HSE06 on r2SCAN geometries run on amorphous InGaZnO4 of low density (4.75 g/cm³), In atom (bonded to 6 O; 3.32 Å from the defect) at interstitial H (charge -1; as H on metal; nearest metals In at 1.9 Å, Zn at 1.9 Å, In at 2.3 Å, Ga at 3.1 Å and In at 3.3 Å) (remark: such values missed their lab check, which had only other elements; a learned potential made the glass; usually not the lowest form at this charge; includes a lasting rearrangement of the glass) finished: ¹¹⁵In nuclear quadrupole coupling constant (C_Q) = -143 MHz